DFT results

r²SCAN run on Sr2Cu3O4Br2 in #139, (001) surface plane, outermost layer a half layer of Br, subsurface Sr finished: surface energy γ = 0.42 J/m^2